According to harmonic transition-state theory on r2SCAN+rVV10//rev-vdW-DF2, decomposition of adsorbed CCCCC to adsorbed CCCC and adsorbed atomic carbon on Al-terminated RuAl(100) (remark: the same calculation in rev-vdW-DF2 missed its lab check on barriers; a much lower path may exist) has a log₁₀ of the forward rate constant kf (s⁻¹) at 200 °C of -7.8, a log₁₀ of the forward rate constant kf (s⁻¹) at 300 °C of -4.0, a log₁₀ of the forward rate constant kf (s⁻¹) at 400 °C of -1.4 and a log10 of the reverse rate coefficient in s⁻¹ per surface site at 300 °C, for unit coverages of the reacting species of 4.6.
At the r2SCAN level, 3C-SiC (F-43m) with B on 0.926% of the Si sites (4.5×10²⁰ cm⁻³) (periodic array of neutral dopants, at the undoped r2SCAN lattice) (remark: the same calculation in HSE06 missed its lab check) shows a SOC-induced change in optical effective mass (undoped host, rigid bands, same hole concentration) of 2 %.
According to HSE06 (partly with r2SCAN force constants) + T-matrix, Ru_Ga in wurtzite GaN (in the q = +1 charge state) (remark: not checked against measurements; the defect's scattering is probably a little low; a weak resonance can come from the cell's size; from a small supercell, whose images affect the defect strongly) has a phonon-scattering resonance frequency f_res of 3.4 THz.
At the r2SCAN+rVV10 level, a gain peak (mostly the O-H stretch of weakly hydrogen-bonded OH bonded to Si; the higher in wavenumber of 2 such) in the infrared difference spectrum (after less before, reacting groups only, field normal to the surface, 20 cm-1 line width) of the step O-H* + SiMe3Cl → O-SiMe2Cl* + CH4 on α-cristobalite SiO2(101) with 4.9 single silanols per nm² (1.6 nm² cell) (remark: not checked against measurements; the product may have lower forms) shows an infrared intensity per cell of a single line as high as the gain peak of 130 km/mol.
According to r2SCAN, cleavage on the (001) plane of Ga₂O₃ (No. 12) (β-gallia structure, a > c > b, β = 104°, cleavage between two adjacent oxygen planes separated by 0.71 Å) has an unrelaxed separation energy at an opening displacement of 0.15 Å of 0.155 J/m^2, an unrelaxed separation energy at an opening displacement of 0.3 Å of 0.525 J/m^2, an unrelaxed separation energy at an opening displacement of 0.45 Å of 1.003 J/m^2, an unrelaxed separation energy at an opening displacement of 0.54 Å of 1.308 J/m^2, an unrelaxed separation energy at an opening displacement of 0.6 Å of 1.511 J/m^2 and an unrelaxed separation energy at an opening displacement of 0.8 Å of 2.160 J/m^2.
According to r2SCAN+rVV10, a free-standing (112) slab of tetragonal (P42/nmc) HfO₂ with 8 cation layers (1 O replaced with 1 NH per face per 36 Å² surface unit cell, indices based on a 3.6 × 3.6 × 5.2 Å unit cell) (remark: not checked against measurements; it may have no barrier to the lower form; only metastable) has an interlayer spacing between cation layers 1 and 2 (numbered from the surface, averaged over both faces) of 1.545 Å, an interlayer spacing between cation layers 2 and 3 (numbered from the surface, averaged over both faces) of 1.948 Å, an interlayer spacing between cation layers 3 and 4 (numbered from the surface, averaged over both faces) of 1.767 Å and an interlayer spacing between cation layers 4 and 5 (numbered from the surface, averaged over both faces) of 1.843 Å.
According to PBE0-D3(BJ)//ωB97X-D3(BJ), the gas-phase dissociative ionization e⁻ + CrO(OH) → CrO + OH⁺ + 2 e⁻ (remark: not checked against measurements) has a thermodynamic threshold (T = 0 K) of 17.34 eV.
According to r2SCAN+rVV10//rev-vdW-DF2, the reaction CH3CHCHC(CH3)O* → CH3CCHC(CH3)O* + H* on Al-terminated θ-CuAl2(001) (remark: not checked against measurements) has a ΔEr (each adsorbed species calculated separately) of 0.45 eV.
According to r2SCAN, a nearest-neighbor V_O–As_Ge pair in argutite (GeO₂) (most favourable atomic arrangement for each defect charge) (remark: not checked against measurements) has a defect relaxation volume in charge state +1 at EF = E_VBM of 3.9 Å^3, a defect relaxation volume in charge state +1 at EF = E_CBM of 12.2 Å^3, a change in formation energy per unit tensile biaxial strain in the (001) plane for charge state +1 with the Fermi level at the valence band maximum of -112 meV/% and a strain sensitivity of the charged-state formation energy at the VBM, q = +1, uniaxial tensile stress along [100], signed per unit tensile strain of -30 meV/%.
At the PBE0-D3(BJ) level, the gas-phase reaction SiMe2Cl2 + H2O → SiMe2Cl(OH) + HCl shows an absolute value of the TS imaginary frequency of 164 cm⁻¹, a dTS(O-H), breaking bond of 1.029 Å, a dTS(Si-Cl), breaking bond of 2.568 Å, a forming Cl-H bond length in the transition state of 1.833 Å and a forming Si-O bond length in the transition state of 1.814 Å.
At the rev-vdW-DF2 level, the conversion of adsorbed CH₂CHO and adsorbed oxygen into adsorbed CHCHO and adsorbed OH on W(110) shows a dTS(C-H), breaking bond of 1.53 Å, a H-O bond length in the transition state (forming bond) of 1.19 Å, an imaginary frequency of the transition state (magnitude, rigid slab) of 1277 cm⁻¹, a q_Bader(ads) at the TS of -2.00 e and a ZPVE correction to the forward barrier height of -0.11 eV.
At the harmonic transition-state theory on r2SCAN+rVV10//rev-vdW-DF2 level, CHNH* → CH* + NH* on Si-terminated tetragonal MoSi₂(112) (remark: the same calculation in rev-vdW-DF2 missed its lab check on barriers) shows a log₁₀ of the forward rate constant kf (s⁻¹) at 200 °C of 5.6, a log₁₀ of the forward rate constant kf (s⁻¹) at 300 °C of 6.9 and a log₁₀ of the forward rate constant kf (s⁻¹) at 400 °C of 7.8.